r2SCAN+rVV10 gives monoclinic Sn2GeS4 (P21/m) an average Bader volume of Sn of 24.5 Å³, an average Bader volume of Ge of 12.0 Å³ and an average Bader volume of S of 27.8 Å³.
r2SCAN predicts that orthorhombic Li6Sr3Nb2O11 (Pmma) has a single-crystal elastic constant C44 of 45.8 GPa, a single-crystal elastic constant C55 of 60.7 GPa and a single-crystal elastic constant C66 of 54.1 GPa.
r2SCAN+rVV10 predicts that monoclinic La6SbP2Se3 (C2/m) has a closest La–P contact distance of 2.97 Å, a closest La–Se contact distance of 3.02 Å and a closest La–Sb contact distance of 3.13 Å.
r2SCAN predicts that Ba2LaOsO6 (C2/m) has a magnetization M of 0.00 μ_B/atom.
r2SCAN predicts that tetragonal CuAgGa (P4/nmm) has a real relative permittivity (n² − k²) at 633 nm of -13 and an imaginary permittivity ε″ at 633 nm of 18.
r2SCAN predicts that hexagonal HfAgSi (P-6m2) has a Fermi-level DOS including spin-orbit effects of 0.48 per eV per atom.
r2SCAN gives orthorhombic Ba2Au3Sb (Fmmm) a width of the energy range where the principal components of Re ε differ in sign of 0.05 eV and an absorptive part ε2 of the interband dielectric function averaged from 800 to 2500 nm of 18.
r2SCAN + spin-orbit coupling predicts that orthorhombic CsRbSe3 (Cmc21) has a spin splitting of the valence band of 7 meV and a magnitude of the conduction-band spin splitting of 0.00 meV.
r2SCAN+U predicts that rhombohedral Sr3La2CoFe4O15 (R-3m) has a PDOS(EF) of strontium 4d orbitals per eV per atom of Sr of 0.001, a PDOS(EF) of lanthanum 5d orbitals per eV per atom of La of 0.001, a PDOS(EF) of lanthanum 4f orbitals per eV per atom of La of 0.002, a PDOS(EF) of cobalt 3d orbitals per eV per atom of Co of 0.15, a PDOS(EF) of iron 3d orbitals per eV per atom of Fe of 0.11 and a PDOS(EF) of oxygen 2p orbitals per eV per atom of O of 0.11.
r2SCAN+rVV10 predicts that orthorhombic Cs2LiGeBr5 (Cmc21) has a mh* along a of 1.2 m_0, a c-axis hole mass mh,c of 2.5 m_0 and a hole effective mass along b of 9.1 m_0.
r2SCAN predicts that tetragonal Ta2MnFe5B2 (P4/mbm) has an average QTAIM charge of Ta of 1.30 e, an average QTAIM charge of Mn of 0.27 e, an average QTAIM charge of Fe of -0.24 e and an average QTAIM charge of B of -0.83 e.
r2SCAN+rVV10 gives monoclinic C10H13N5OS (C2) an electron band mass of 7.50 m_0.